{"compound": "O interstitial defect in amorphous In2O3", "method": "HSE06 (relaxed in HSE06)", "remark": "a learned potential made the glass; not checked against measurements, and a related check on crystals missed", "σ of ε(0/-2) over sites [eV]": 0.20, "σ of ε(-1/-2) over sites [eV]": 0.19, "site-to-site standard deviation of the charge transition level ε(0/-2) relative to the VBM [eV]": 0.25}
{"compound": "amorphous indium gallium zinc oxide with an atomic ratio of In:Ga:Zn = 1:2:1", "system": "pristine structure", "method": "LAK on r2SCAN geometries", "remark": "such values missed their lab check; a learned potential made the glass", "mean absolute C_Q(¹⁷O), avg. of 8 quenched samples [MHz]": 3.87, "smallest site-averaged ¹⁷O C_Q magnitude among 8 quenched models [MHz]": 3.69, "highest per-sample mean magnitude of the ¹⁷O nuclear quadrupole coupling constant C_Q across 8 quenched samples [MHz]": 4.07, "1σ configurational spread of the mean ¹⁷O quadrupole coupling magnitude C_Q among 8 quenched configurations [MHz]": 0.14, "average absolute ⁶⁷Zn quadrupole coupling constant C_Q over 8 quenched models [MHz]": 23.0, "lowest average absolute ⁶⁷Zn quadrupole coupling constant C_Q of 8 quenched models [MHz]": 18.2}
{"compound": "gas-phase reaction Hf(OMe)4 → Hf(OMe)3 + OMe", "method": "a collision-limit estimate on ωB97M(2)//PBE0-D3(BJ)", "remark": "not checked against measurements", "log10(k∞,max/s⁻¹) at 200 °C": -33.5, "log10(k∞,max/s⁻¹) at 300 °C": -24.1, "log10(k∞,max/s⁻¹) at 400 °C": -17.5}
{"compound": "Ga-Zn-O in the amorphous phase (Ga:Zn at. ratio 2:1)", "system": "Zn atom (neighbours O at 1.89, 1.93 and 1.96 Å; nearest metal Zn at 2.90 Å; 2.07 Å from the defect) at an O vacancy (charge +1; the missing O was bonded to 2 Ga and 1 Zn; nearest metals Ga at 1.7 Å, Ga at 1.7 Å, Zn at 2.1 Å, Zn at 3.6 Å and Zn at 3.8 Å)", "method": "DFT (r2SCAN)", "remark": "a learned potential made the glass; this form is never the stable one in HSE06", "integrated s spin density within the atom's PAW sphere [electrons]": -0.001, "p-projected spin density integrated over the atomic PAW sphere [electrons]": 0.007, "d component of the site-projected spin magnetisation (PAW sphere) [electrons]": 0.013}
{"compound": "alpha-cristobalite SiO2 (101) surface carrying 4.9 × 10¹⁴ single silanols/cm²", "system": "band of the Si-O stretch of O bonded to Hf and Si (mixed with the Hf-O stretch of O bonded to Hf and Si; one mode per cell) at the reacting site before the step Hf-O-H* + InMe3 → Hf-O-InMe2* + CH4 (earlier: HfCl4 binds at O-H and loses Cl as HCl, then H2O replaces the grafted group's Cl with OH, releasing HCl (three times)), 1.6 nm² per periodic cell", "method": "r2SCAN+rVV10", "remark": "such values missed their lab check in r2SCAN+rVV10", "band position (harmonic approximation) [cm^-1]": 1051, "harmonic vibrational frequency upon H-to-D isotopic substitution [cm^-1]": 1046}
{"compound": "CH3CHCH3 adsorbed on θ-CuAl2(101) (Al/Cu-terminated)", "method": "rev-vdW-DF2", "minimum adsorbate–surface C–Al distance [Å]": 2.03, "carbon–carbon bond length in the adsorbate [Å]": 1.53}
{"compound": "V_Mo in the near-interface region of amorphous HfO2 on a MoS2 monolayer", "system": "distance 3.0 Å from interface 1 into the MoS2 monolayer, site bonded to 6 S atoms", "method": "HSE06+D3(BJ)", "remark": "one site in one model; includes a wider rearrangement of the stack; the carrier is trapped on other atoms nearby; not converged with the cell's size; this method missed its lab check; includes rebonding", "ε_vert(+3 → +2) − E_VBM(monolayer MoS2) [eV]": 0.90, "relaxation energy after the vertical transition from charge +3 to +2 [eV]": 0.14, "ε_vert(+2 → +3) − E_VBM(monolayer MoS2) [eV]": 0.47, "relaxation energy after the vertical transition from charge +2 to +3 [eV]": 0.29, "offset ΔQ of the potential energy minima in the configuration coordinate diagram, +3/+2 [amu^½ Å]": 2.5}
{"compound": "monoclinic HfO2", "space_group": "P2_1/c", "system": "nitrogen substitutional on oxygen next to a calcium substitutional on hafnium (N_O–Ca_Hf), ground-state configuration in each charge state", "method": "DFT (r2SCAN)", "remark": "the supercell may bias an open shell's anisotropy; not checked against measurements", "algebraically smallest eigenvalue of Pij, the elastic dipole tensor, in the +2 charge state with EF at the valence-band edge (positive if the crystal expands) [eV]": 7.9, "elastic dipole tensor, middle principal component, q = +2, EF at VBM, positive if the defect expands the lattice [eV]": 17.6, "largest principal value of the elastic dipole tensor in charge state +2 with the Fermi level at the VBM (positive for lattice expansion) [eV]": 18.1}
{"compound": "wurtzite AlN", "system": "zirconium substitutional on aluminum next to a boron substitutional on aluminum (Zr_Al–B_Al), charge -1, Cs symmetry, local vibrational mode: the highest of 2, mainly a stretch of N-B", "method": "DFT (r2SCAN)", "harmonic wavenumber ν̃ [cm^-1]": 1135, "mode wavenumber in the harmonic approximation (defect B as B-10 rather than B-11) [cm^-1]": 1170, "mode wavenumber in the harmonic approximation (one N 1.44 Å from the defect's B labelled as ¹⁵N rather than ¹⁴N) [cm^-1]": 1122}
{"compound": "In-Zn-O in the amorphous phase (In:Zn at. ratio 1:1)", "system": "Zn atom (bonded to 4 O; 3.88 Å from the defect) at an O vacancy holding two H (charge 0; as two H on metals; the missing O was bonded to 3 In and 1 Zn; nearest metals Zn at 1.9 Å, In at 2.1 Å, In at 2.2 Å, In at 2.8 Å and In at 3.0 Å)", "method": "LAK on r2SCAN geometries", "remark": "such values missed their lab check; a learned potential made the glass", "C_Q(⁶⁷Zn) [MHz]": 13.1}
{"compound": "In-Ga-O in the amorphous phase (In:Ga at. ratio 2:1)", "system": "O atom (bonded to 1 In and 2 Ga; 2.50 Å from the defect) at an O vacancy with one H 4.1 Å away (charge -1; as H on metal; the missing O was bonded to 1 In and 2 Ga; the metals nearest to the vacant site are In at 1.6 Å, In at 1.6 Å, In at 2.9 Å, In at 3.2 Å and Ga at 3.5 Å)", "method": "DFT (r2SCAN)", "remark": "such values missed their lab check; a learned potential made the glass; metals trap two of the electrons, and in HSE06 such forms are almost never as stable as charge +1", "¹⁷O quadrupole coupling C_Q (eQV_zz/h) [MHz]": 5.99, "EFG asymmetry parameter η": 0.18}
{"compound": "In-Zn-O in the amorphous phase (In:Zn at. ratio 2:1)", "system": "O atom (bonded to 2 In and 2 Zn; 3.63 Å from the defect) at interstitial H (charge +1; as a hydroxyl; nearest metals Zn at 2.5 Å, In at 2.6 Å, In at 2.7 Å, In at 3.1 Å and Zn at 3.1 Å)", "method": "LAK on r2SCAN geometries", "remark": "such values missed their lab check; a learned potential made the glass; includes a lasting rearrangement of the glass; the sign means little, as η is near 1", "¹⁷O quadrupole coupling C_Q (eQV_zz/h) [MHz]": 2.12}
{"compound": "interstitial O near the monoclinic HfO2(001)/amorphous SiO2 interface", "system": "5.1 Å into the monoclinic HfO2 from interface 2, bonded to 3 Hf + 1 O at charge +2, bonded to 3 Hf at charge -2", "method": "DFT (r2SCAN)", "remark": "one site in one model; the defect moves or rebonds away from this site; not converged with the cell's size; the same calculation in HSE06 missed its lab check", "defect effective U parameter centered on charge state +1 [eV]": -0.07}
{"compound": "the reaction Ir(cyclo[C(CH2CH2)CHCHCHCH])(chd)* → Ir(chd)* + cyclo[C(CH2CH2)CHCHCHCH]* on Ir(100)", "system": "chd: 1,3-cyclohexadiene", "method": "harmonic transition-state theory on r2SCAN+rVV10//rev-vdW-DF2", "remark": "the same calculation in rev-vdW-DF2 missed its lab check on barriers; an adsorbate's ring lies on the surface, and has nearly left its metal", "log10 kf(200 °C) in s⁻¹": 5.8, "log10 kf(300 °C) in s⁻¹": 7.1, "log10 kf(400 °C) in s⁻¹": 8.0}
{"compound": "hydroxylated monoclinic ZrO2(001), with 7.5 bridging OH per nm²", "system": "O atom (in C4H10AlO; bonded to C and Al, and to Zr of the surface) of the adsorbed product of the step O-H* + AlMe2(OiPr) → O-AlMe(OiPr)* + CH4, coverage 0.93 per nm²", "method": "HSE06 ΔSCF on r2SCAN+rVV10 geometries", "remark": "its lab check passed, but had no case like this; the product may have lower forms", "O 1s binding energy (referenced to the vacuum level of the adsorbate-free surface, calibrated to one measured line) [eV]": 536.03, "ΔBE(O 1s) vs. the substrate peak [eV]": 0.98}
{"compound": "diffusion of Br along the Σ11 (113)[1-10] symmetric tilt GB in fcc Rh", "method": "RPBE", "remark": "the same calculation in r2SCAN missed its lab check", "Br_Rh–V_Rh pair migration barrier along [1-10] [eV]": 1.65, "Br_Rh–V_Rh pair migration barrier along [33-2] [eV]": 2.26, "barrier to bromine migration by an interstitial or interstitialcy mechanism along [1-10] [eV]": 0.82, "barrier to bromine migration by an interstitial or interstitialcy mechanism along [33-2] [eV]": 1.26}
{"compound": "SiH3N(CH3)2 adsorbed on Si-terminated Mo3Si(110) precovered with 16.3 O per nm²", "system": "slab cell with a surface area of 1.35 nm²", "method": "rev-vdW-DF2", "remark": "the surface itself rearranges; the layer rearranges into a lower form than its reference; it may split as it lands; the search may have missed a lower arrangement of the layer; may include a further rebuilding of the surface", "net atoms-in-molecules (AIM) charge of the adsorbate [e]": 0.11, "adsorption-induced work function shift Δφ [eV]": -1.64, "wavenumber of the stiffest harmonic adsorbate mode [cm^-1]": 3056}
{"compound": "c-BN", "system": "carbon substitutional on nitrogen next to a carbon substitutional on boron (C_N–C_B), charge +1, spin 1/2, about Cs symmetry, nucleus: N with 1 C at 1.52 Å and 3 B at 1.58 to 1.60 Å, 2.43 Å from the atom with the most spin", "method": "hybrid DFT (HSE06)", "¹⁴N Fermi contact hyperfine constant [MHz]": 2.52, "nitrogen-14 anisotropic hyperfine parameter (A∥ − a)/2 [MHz]": 1.98, "e²Qq/h (¹⁴N) [MHz]": 2.89, "EFG asymmetry parameter η": 0.02, "local spin population from Voronoi analysis [electrons]": 0.030, "PAW-sphere s spin population of the atom [electrons]": 0.001}
{"compound": "amorphous indium gallium zinc oxide with an atomic ratio of In:Ga:Zn = 5:1:6", "system": "Ga atom (bonded to 4 O; 2.62 Å from the defect) at interstitial H (charge -1; as a hydroxyl; nearest metals Zn at 2.5 Å, Zn at 2.6 Å, Ga at 2.6 Å, Zn at 2.7 Å and Zn at 3.0 Å)", "method": "DFT (r2SCAN)", "remark": "such values missed their lab check; a learned potential made the glass; it may ionize in a larger cell; metals trap two of the electrons, and in HSE06 such forms are almost never as stable as charge +1; includes a lasting rearrangement of the glass", "⁷¹Ga C_Q [MHz]": 20.9, "EFG asymmetry parameter η": 0.11}
{"compound": "cubic diamond (C)", "system": "substitutional indium impurity (In_C), charge 0, spin 1/2, about C3v symmetry, nucleus: C with 4 C at 1.52 to 1.55 Å, 2.27 Å from the atom with the most spin, mean of 3 alike", "method": "r2SCAN on HSE06 geometries", "local spin population from Voronoi analysis [electrons]": 0.042}
{"compound": "4H-SiC", "space_group": "P63mc", "system": "interstitial Ru, net spin 0 μB at charge +2 and 1 μB at charge +1", "method": "DFT (r2SCAN)", "remark": "such values missed their lab check", "emission FWHM at 0 K for hole capture in charge state +1 [eV]": 0.39}
{"compound": "Ga-Zn-O in the amorphous phase (Ga:Zn at. ratio 5:1)", "system": "H atom (neighbours Ga at 1.54 Å (which has 4 O), Ga at 2.07 Å (3 O); nearest O at 2.55 and 2.64 Å) at an O vacancy holding one H (charge -1; as H on metal; the missing O was bonded to 3 Ga; nearest metals Ga at 1.6 Å, Ga at 1.7 Å, Ga at 2.2 Å, Ga at 3.2 Å and Ga at 3.3 Å)", "method": "LAK on r2SCAN geometries", "remark": "such values missed their lab check, which had only other elements; a learned potential made the glass; metals trap two of the electrons", "²H quadrupole coupling C_Q (eQV_zz/h) [MHz]": 0.092, "EFG asymmetry parameter η": 0.12}
{"compound": "CH3CH(CH3)OH(ads) → CH3C(CH3)OH(ads) + H(ads) on Ru(0001) at a Cl precoverage of 5.9 nm⁻²", "system": "slab cell with a surface area of 1.02 nm²", "method": "rev-vdW-DF2", "remark": "the barrier may be too high, as the path starts above the reactants' lowest state; the barrier may be too low, as DFT didn't follow the whole path", "stretched C-H bond length in the TS geometry (bond breaking) [Å]": 2.20, "ν_imag of the transition state (magnitude, slab frozen) [cm^-1]": 312, "Q_ads^TS (Bader, net) [e]": 0.38, "ΔZPE‡ (forward) [eV]": -0.22}
{"compound": "an O vacancy near the interface of SiO2 on Si3N4 (model 2)", "system": "5.4 Å into the amorphous SiO2 from interface 1, at a site bonded to 2 Si", "method": "HISS", "remark": "one site in one model; a metastable level in HSE06; the carrier is trapped on other atoms nearby; its rebonding leaves an atom further out short of a bond; the same calculation in HSE06 missed its lab check", "Et − Ev (+2/+1), a-Si3N4 [eV]": 1.25, "Et − Ev (+1/0), a-Si3N4 [eV]": 0.36}